Simulation summary

* La3O11Re3 [#201], along: 1 0 0: PBEsol peak tensile stress σ_max of the ideal crystal 19.1 GPa, elongation at peak tensile stress 10 %